ScLa$_2$InO$_6$ (R3, #146) was studied in MACE-MPA-0 (machine-learned potential), where its polycrystalline shear modulus in the Voigt-Reuss-Hill approximation equals 54.32 GPa, its VRH Young's modulus equals 137.7 GPa, its elastic modulus C$_{11}$ equals 239.9 GPa, its elastic modulus C$_{12}$ equals 117.6 GPa, its elastic modulus C$_{13}$ equals 56.75 GPa and its elastic modulus C$_{33}$ equals 89.33 GPa.
wurtzite HgS (P6$_3$mc, #186) (started as wurtzite) was studied in PET-OMat-S (machine-learned potential), where its polycrystalline shear modulus in the Voigt-Reuss-Hill approximation equals 16.01 GPa, its VRH Young's modulus equals 43.40 GPa, its elastic modulus C$_{11}$ equals 72.08 GPa, its elastic modulus C$_{12}$ equals 42.43 GPa, its elastic modulus C$_{13}$ equals 34.64 GPa and its elastic modulus C$_{33}$ equals 84.26 GPa.
Within MACE-MPA-0 (machine-learned potential), Ta2V2CN3 (P3m1) is found to have a polycrystalline shear modulus in the Voigt-Reuss-Hill approximation of 138.4 GPa, a VRH Young's modulus of 353.2 GPa, an elastic modulus C$_{11}$ of 532.1 GPa, an elastic modulus C$_{12}$ of 180.1 GPa, an elastic modulus C$_{13}$ of 144.0 GPa and an elastic modulus C$_{33}$ of 393.3 GPa.
Y$_2$ScInN$_4$ (R3m, #160) was studied in PET-OMAD-S (machine-learned potential), where its polycrystalline shear modulus in the Voigt-Reuss-Hill approximation equals 99.99 GPa, its VRH Young's modulus equals 251.7 GPa, its elastic modulus C$_{11}$ equals 326.9 GPa, its elastic modulus C$_{12}$ equals 105.7 GPa, its elastic modulus C$_{13}$ equals 94.63 GPa and its elastic modulus C$_{33}$ equals 319.2 GPa.
Within PET-MAD-S 1.6 (machine-learned potential), K2Cd2PSb (P3m1) is found to have a polycrystalline shear modulus in the Voigt-Reuss-Hill approximation of 10.72 GPa, a VRH Young's modulus of 27.73 GPa, an elastic modulus C$_{11}$ of 60.08 GPa, an elastic modulus C$_{12}$ of 21.10 GPa, an elastic modulus C$_{13}$ of 6.19 GPa and an elastic modulus C$_{33}$ of 30.76 GPa.
TaSiC$_2$ (P3m1, #156) was studied in PET-MAD-S 1.6 (machine-learned potential), where its polycrystalline shear modulus in the Voigt-Reuss-Hill approximation equals 110.5 GPa, its VRH Young's modulus equals 281.7 GPa, its elastic modulus C$_{11}$ equals 366.5 GPa, its elastic modulus C$_{12}$ equals 92.43 GPa, its elastic modulus C$_{13}$ equals 137.8 GPa and its elastic modulus C$_{33}$ equals 421.4 GPa.
2H-Si$_{0.5}$Ge$_{0.5}$ was studied in MACE-MPA-0 (machine-learned potential), where its polycrystalline shear modulus in the Voigt-Reuss-Hill approximation equals 46.43 GPa, its VRH Young's modulus equals 116.0 GPa, its elastic modulus C$_{11}$ equals 139.2 GPa, its elastic modulus C$_{12}$ equals 52.45 GPa, its elastic modulus C$_{13}$ equals 35.42 GPa and its elastic modulus C$_{33}$ equals 170.1 GPa.
rhombohedral Sb$_2$Se$_3$ was studied in PBE+D3(BJ), where its polycrystalline shear modulus in the Voigt-Reuss-Hill approximation equals 26.59 GPa, its VRH Young's modulus equals 65.73 GPa, its elastic modulus C$_{11}$ equals 94.13 GPa, its elastic modulus C$_{12}$ equals 25.17 GPa, its elastic modulus C$_{13}$ equals 25.74 GPa and its elastic modulus C$_{33}$ equals 49.07 GPa.
Within SevenNet-l3i5 (machine-learned potential), In2SbAs (P-4m2) is found to have a polycrystalline shear modulus in the Voigt-Reuss-Hill approximation of 16.13 GPa, a VRH Young's modulus of 42.82 GPa, an elastic modulus C$_{11}$ of 65.65 GPa, an elastic modulus C$_{12}$ of 25.15 GPa, an elastic modulus C$_{13}$ of 32.91 GPa and an elastic modulus C$_{33}$ of 58.48 GPa.
Within PET-MAD-S 1.6 (machine-learned potential), In8P5Sb3 (Pm) is found to have a polycrystalline shear modulus in the Voigt-Reuss-Hill approximation of 25.33 GPa, a VRH Young's modulus of 65.81 GPa, a Poisson's ratio (Hill) of 0.299, a theoretical Vickers hardness (H$_v$, empirical model) of 3.824 GPa, an aggregate compressional wave velocity V$_P$ of 4.140 km s⁻¹ and a polycrystalline shear wave velocity of 2.216 km s⁻¹.
Within r2SCAN, In$_2$GaPAs$_2$ (P3m1, #156) is found to have a polycrystalline shear modulus in the Voigt-Reuss-Hill approximation of 34.07 GPa, a VRH Young's modulus of 86.80 GPa, an elastic modulus C$_{11}$ of 113.2 GPa, an elastic modulus C$_{12}$ of 40.46 GPa and an elastic modulus C$_{13}$ of 34.66 GPa.
InGa$_3$AlP$_5$ (R3m, #160) was studied in PET-OMat-S (machine-learned potential), where its polycrystalline shear modulus in the Voigt-Reuss-Hill approximation equals 43.56 GPa, its VRH Young's modulus equals 108.9 GPa, its elastic modulus C$_{11}$ equals 135.9 GPa, its elastic modulus C$_{12}$ equals 42.91 GPa, its elastic modulus C$_{13}$ equals 35.70 GPa and its elastic modulus C$_{33}$ equals 153.2 GPa.
InNaO (P4/mmm, #123) was studied in MACE-MPA-0 (machine-learned potential), where its polycrystalline shear modulus in the Voigt-Reuss-Hill approximation equals 37.91 GPa, its VRH Young's modulus equals 94.33 GPa, its elastic modulus C$_{11}$ equals 86.00 GPa, its elastic modulus C$_{12}$ equals 39.69 GPa, its elastic modulus C$_{13}$ equals 22.77 GPa and its elastic modulus C$_{33}$ equals 251.1 GPa.
Within MACE-MPA-0 (machine-learned potential), HgSiNBi (P3m1, #156) is found to have a polycrystalline shear modulus in the Voigt-Reuss-Hill approximation of 12.50 GPa, a VRH Young's modulus of 34.62 GPa, an elastic modulus C$_{11}$ of 67.28 GPa, an elastic modulus C$_{12}$ of 47.09 GPa, an elastic modulus C$_{13}$ of 34.50 GPa and an elastic modulus C$_{33}$ of 86.72 GPa.
Within PBE, GaAlPSb (Pmm2) is found to have a polycrystalline shear modulus in the Voigt-Reuss-Hill approximation of 36.50 GPa, a VRH Young's modulus of 91.29 GPa, a Poisson's ratio (Hill) of 0.251, a theoretical Vickers hardness (H$_v$, empirical model) of 5.511 GPa and an aggregate compressional wave velocity V$_P$ of 5.172 km s⁻¹.
ScGaAl$_2$O$_6$ (R3, #146) was studied in SevenNet-0 (machine-learned potential), where its polycrystalline shear modulus in the Voigt-Reuss-Hill approximation equals 91.54 GPa, its VRH Young's modulus equals 237.9 GPa, its elastic modulus C$_{11}$ equals 351.0 GPa, its elastic modulus C$_{12}$ equals 156.4 GPa, its elastic modulus C$_{13}$ equals 113.9 GPa and its elastic modulus C$_{33}$ equals 316.2 GPa.